With DFT-r2SCAN, we obtain for As3 Ga8 P4 Sb1 (P3m1) an absorption edge at α = 10 μm⁻¹ of 2.546 eV, a reflectance R at λ = 589 nm of 33.83 %, a 589 nm refractive index of 3.770, an extinction coefficient at 589 nm of 0.186, a 193 nm refractive index of 1.371 and an extinction coefficient at 193 nm of 2.821. With DFT-r2SCAN, we obtain for C1 Hf2 Hg1 (Cmcm) a volume of 16.8 Å³/atom.